First-principles data

DFT (r2SCAN) gives ZnS (zinc sulfide) (space group P63mc, no. 186) an electron effective mass of 0.19 m₀. In experiments on ZnS (hexagonal (C6v)), the electron mass is 0.28 m_e (single crystal).
DFT (PBEsol) gives SnPb2SeTe2 (space group P-3m1) an electron effective mass of 0.12 m₀.
DFT (r2SCAN) predicts that cubic perovskite CsCdBr3 (space group Pm-3m) has an electron effective mass of 0.19 m₀.
DFT (PBE) predicts that a sheet of ordered Ge0.5Sn0.5I2 has an electron effective mass of 0.26 m₀.